First-principles data

r2SCAN meta-GGA run on IrNiSi4 (R-3m) finished: ρ_ab (phonon-limited, 300 K) = 14.73 μΩ-cm, phonon contribution to the c-axis resistivity at room temperature = 19.60 μΩ-cm, total EPC strength λ = 0.384, electron MFP at room temperature = 11.89 nm